Simulation summary

HSE06 predicts that a three-Ga-backed N dangling-bond trap near the HfO2-on-GaN(0001) interface (1.1 Å into the GaN from interface 2, the N face, (000-1), of GaN against HfO2, total charge +1, reaction: N-H + H on an anion → bare N + H2) (remark: one path at one site in one model; the bonds that change differ from those named; may include a change elsewhere in the stack; not checked against measurements) has an E(initial) − E(neutral DB) − E(H2, gas) − E(hole at GaN VBM) of -4.54 eV.